## L12 ScAl3, dilute Au impurity
r2SCAN results
remark: it replaces Al
heat of solution at saturation: 0.05 eV
change of volume: 0.9 Å³ per solute atom